Ge(100)-(2×1), with one H on each dimer atom, etch step (*Ge)2(*GeH)GeCl + H2O(g) → (*Ge)2GeCl(OH) + *GeH2 (H2O breaking the Ge-Ge dimer bond), 1.28 nm² cell; r2SCAN+rVV10; change in zero-point energy from the adsorbed reactant to the transition state -0.02 eV; zero-point energy correction to the TS energy with respect to the isolated reactants 0.04 eV; zero-point energy term in the adsorption energy of the pre-reaction complex 0.06 eV; zero-point vibrational energy (ZPVE) contribution to the reaction energy from isolated reactants to product -0.01 eV
(101) face of α-cristobalite (SiO₂) bearing 4.9 single silanols (≡Si–OH) per square nanometre, reaction O-InMe2* + MeOH → O-InMe(OMe)* + CH4 (co-reactant's ligand exchange; following O-H* + InMe3 → O-InMe2* + CH4; the grafted In is bonded to one O and one OH of the surface), 1.63 nm² cell; r2SCAN+rVV10; ZPE(TS) − ZPE(adsorbed reactants) -0.12 eV; ZPE correction to the TS energy (relative to separated reactants) -0.10 eV; ZPE(adsorbed pre-reaction complex) − ZPE(separated reactants) 0.02 eV; zero-point contribution to the reaction energy, with reactants and products each at infinite separation -0.06 eV